Computed values

Task: estimate the r2SCAN result for orthorhombic MgNZr3 [Pmmm] (-2.4% biaxial strain in the (100) plane).
Answer: maximum distance from Zr to its first-shell neighbors 2.257 Å and strain component in the direction normal to (100) 1.172 %

Q: What does HSE06 give for tetragonal ordered Hf0.5Zr0.5TaGe [I4mm]?
A: The single-crystal elastic constant C33 is 334.1 GPa, the single-crystal elastic constant C44 is 89.11 GPa and the Voigt-Reuss-Hill Poisson ratio ν_VRH is 0.291.

Task: estimate the PET-OMat-S (machine-learned potential) result for Cd2Zn3Se3Te2 [R3m] (-0.5% biaxial strain in the (11-20) plane).
Answer: mean atomic volume 28.3 Å³ per atom

Task: estimate the PBEsol result for Mo2Ru3Cu2Rh [Amm2].
Answer: bulk elastic modulus 281 GPa